DFT results

According to CCSD(T)//ωB97X-D3(BJ), e + CClBr<sub>2</sub>I → Br + CClBrI+ + 2e (dissociative ionization, gas phase) has a thermochemical threshold E<sub>th</sub>(0 K) of 9.97 eV.
According to transition-state theory on r2SCAN+rVV10 (no better than guessing on published processes), the initial uptake of (cyclopentadienyl)tris(dimethylamido)hafnium with no inhibitor on bare Cu(111) versus amorphous SiO2 with 4.1 F per nm² (precursor at 10 Pa) (remark: this method missed its lab check on sticking probabilities; first steps on ideal surfaces, not a film's selectivity; one patch of a glass that a learned potential made; the limits are for a further step that takes 1 s or no time; the slab has a lower form; this approach missed its lab check on selectivity; uptake on Cu(111) may be too high) has a lower limit of log10 of the uptake rate on Cu(111) over that on fluorinated SiO2 (150 °C) of 0.1, a lower limit of log10 of the uptake rate on Cu(111) over that on fluorinated SiO2 (250 °C) of 1.1, a lower limit of log10 of the uptake rate on Cu(111) over that on fluorinated SiO2 (350 °C) of 1.6, a upper limit of log10 of the uptake rate on Cu(111) over that on fluorinated SiO2 (150 °C) of 4.5, a upper limit of log10 of the uptake rate on Cu(111) over that on fluorinated SiO2 (250 °C) of 7.7 and a upper limit of log10 of the uptake rate on Cu(111) over that on fluorinated SiO2 (350 °C) of 9.4.
At the HSE06 on r2SCAN geometries level, a Zn atom (neighbours O at 1.91, 1.94 and 1.94 Å; nearest metal In at 2.99 Å; 2.21 Å from the defect) at an O vacancy (charge +1; the missing O was bonded to 2 In and 2 Zn; nearest metals In at 1.7 Å, Zn at 2.2 Å, Zn at 2.5 Å, In at 2.6 Å and Zn at 2.9 Å) in amorphous In-Zn mixed oxide with a molar In-to-Zn ratio of 1:2 (remark: not checked against measurements; a learned potential made the glass; it may ionize in a larger cell; the isotropic part lacks core polarization; this form is never the stable one in HSE06) shows a ⁶⁷Zn isotropic hyperfine parameter A<sub>iso</sub> of 56.3 MHz, a ⁶⁷Zn hyperfine principal value (smallest in magnitude) of 48.2 MHz, an intermediate-magnitude principal value of the ⁶⁷Zn hyperfine tensor of 51.4 MHz and a largest-magnitude ⁶⁷Zn A-tensor principal component of 69.2 MHz.
According to rev-vdW-DF2, substitutional Mg at the Ni site 2.1 Å below the Al/Ni-terminated NiAl(110) surface has a h_Mg above the clean-surface top atomic plane of -1.93 angstrom, a Δr(Mg) relative to the lattice site of 0.21 angstrom, a d<sub>min</sub>(Mg–Al) of 2.61 angstrom, a d<sub>min</sub>(Mg–Ni) of 2.65 angstrom, a Bader charge of the magnesium atom of 1.46 e and a greatest distance moved by a host atom of 0.33 angstrom.
At the PBEsol ΔSCF on r2SCAN+rVV10 geometries level, a Cl atom (in C3H7Cl2Si; bonded to Si, and to Ti of the surface; one of 2 alike) of reacted Si(nPr)Cl3 (split into C3H7Cl2Si (on Ti) and Cl (on Ti)) on bare, unpassivated (100) TiN (surface coverage 0.86 nm⁻²) (remark: not checked against measurements; other products may be lower) shows a core-level Cl 2p3/2 binding-energy shift (relative to Cl bonded to Si in gaseous Si(nPr)Cl3, after adding the adsorbate-free surface's work function) of -3.49 eV.
At the a collision-limit estimate on CCSD(T)//PBE0-D3(BJ) level, the gas-phase reaction SiMe(NMe2)3 → SiMe(NMe2)2 + NMe2 (remark: not checked against measurements) shows an upper limit of log10 k∞ (k∞ in s⁻¹) at 200 °C of -24.7, an upper limit of log10 k∞ (k∞ in s⁻¹) at 300 °C of -16.8 and an upper limit of log10 k∞ (k∞ in s⁻¹) at 400 °C of -11.3.
According to HSE06 on r2SCAN+rVV10 geometries, wurtzite AlN carrying Ti on the cation sublattice at 4.17% site occupancy and C on the anion sublattice at 4.17% site occupancy (zero pressure, one Al<sub>46</sub>Ti<sub>2</sub>C<sub>2</sub>N<sub>46</sub> SQS) (remark: this method missed its lab check) has a computed energy band gap (counting any defect levels) of 4.83 eV.
According to rev-vdW-DF2, an adlayer of IrCp on Al/Ir-terminated IrAl(110) (1.79 nm² cell) has an eΦ at an adsorbate coverage of 3.9 per nm² of 3.64 eV, an average Bader charge per adsorbate at a coverage of 3.9 nm⁻² of -0.55 e, an eΦ at an adsorbate coverage of 4.5 per nm² of 3.88 eV, an average Bader charge per adsorbate at a coverage of 4.5 nm⁻² of -0.53 e, an eΦ at an adsorbate coverage of 5.0 per nm² of 3.98 eV and an average Bader charge per adsorbate at a coverage of 5.0 nm⁻² of -0.61 e.
At the RPBE on r2SCAN+rVV10 geometries level, an MFM capacitor at V = 0 (film: Pca21 Hf<sub>0.5</sub>Zr<sub>0.5</sub>O<sub>2</sub> (001), both electrodes: Ir (111)) (8 cation layers thick, ordered alloy, fcc Ir strained to match the film, abrupt interfaces, single domain, polarization relative to cubic fluorite) (remark: the same calculation in HSE06 missed its lab check; the electrode is strained by up to 6.7%) shows a conduction-band offset from the electrode Fermi level (P away from the interface) of 2.57 eV, an E<sub>C</sub> − E<sub>F</sub> at the interface that the polarisation points towards of 2.68 eV, a p-type SBH (polarization away from the interface) of 1.61 eV and a hole barrier height for polarization directed toward the interface of 1.50 eV.
According to LDA, NaCl-type AlN with Y substituting 33.3% of the cations (zero pressure, one Al<sub>32</sub>Y<sub>16</sub>N<sub>48</sub> SQS) (remark: the same calculation in r2SCAN+rVV10 missed its lab check) has an energy relative to the wurtzite phase of 211.7 meV per formula unit.
According to HSE06 on r2SCAN geometries, a Zn atom (neighbours O at 1.85, 1.90 and 2.06 Å; nearest metal Ga at 2.97 Å; 6.06 Å from the defect) at an O vacancy (charge +1; the missing O was bonded to 2 In and 1 Ga; nearest metals In at 2.4 Å, In at 2.5 Å, Ga at 3.1 Å, Ga at 3.1 Å and In at 3.5 Å) in low-density amorphous InGaZnO<sub>4</sub> (5.24 g/cm³) (remark: a learned potential made the glass; this form is never the stable one in HSE06) has a s-orbital spin population in the atom's PAW sphere of 0.020 electrons, a p-orbital spin population in the atom's PAW sphere of 0.029 electrons and a n<sub>d</sub>↑ − n<sub>d</sub>↓ in the atom's PAW sphere of 0.014 electrons.
According to ωB97M-V/SMD//B3LYP-D4, the SiH-NH + HF reaction (aq, Si–N cleavage, corner site of the Si<sub>4</sub>(NH)<sub>6</sub> cage model of silicon nitride, other corners bearing H) (microsolvated by 3 extra waters, 1 mol/L etchant, associative route) (remark: this method missed its lab check; ωB97M-V's Si-N barriers are far below those from measured etch rates) has a gas-phase electronic contribution to ΔG‡ at 25 °C of -32.7 kJ/mol, an implicit solvation term in ΔG‡ (25 °C) of -13.4 kJ/mol, a ΔZPE‡ at 25 °C of 14.3 kJ/mol, a ΔH<sub>therm</sub> contribution to ΔG‡(25 °C) of 1.4 kJ/mol and a -TΔS term in the Gibbs free energy barrier at 25 °C of 48.8 kJ/mol.
According to PBE0-D3(BJ)//ωB97X-D3(BJ), the gas-phase dissociative ionization e⁻ + Hf(NMe2)3(OMe) → Hf(NMe2)2(OMe)⁺ + NMe2 + 2 e⁻ (remark: not checked against measurements) has a thermochemical threshold E<sub>th</sub>(0 K) of 9.37 eV.
At the r2SCAN+rVV10//rev-vdW-DF2 level, the reaction Ti(cyclo[CCHCHCHCHCH])(C6H6)* → Ti(C6H6)* + cyclo[CCHCHCHCHCH]* on Si-terminated C49-TiSi2(021) (axes a < c < b) (remark: this method puts whole depositions too far uphill) shows a ΔE<sub>r</sub> (each adsorbed species calculated separately) of -1.19 eV.
According to PBEsol ΔSCF on r2SCAN+rVV10 geometries, a Cl atom (bonded to Hf; one of 2 alike) of intact adsorbed HfCl4 on bare, unpassivated (110) GaAs (surface coverage 0.74 nm⁻²) (remark: not checked against measurements) has an E<sub>B</sub>(Cl 2p3/2) − E<sub>B</sub>(Cl 2p3/2, Cl bonded to Hf in HfCl<sub>4</sub> gas) of -2.35 eV.
At the ωB97X-D3(BJ) level, gaseous PO(OH)⁺ (doublet, cation of: hydroxooxophosphorus) shows a Hirshfeld partial charge on phosphorus of 0.87 e, a q<sub>Hirshfeld</sub>(terminal O on central P) of -0.09 e, a Hirshfeld partial charge of the OH fragment of 0.22 e, a Hirshfeld spin density on P of 0.49, a Hirshfeld spin on the terminal O bound directly to the central P of 0.35 and a Hirshfeld spin population on the hydroxo ligand of 0.16.